Simulation summary

With DFT-LDA, we obtain for AlTe (Fm-3m) a mean atomic volume of 23.9 Å³ per atom.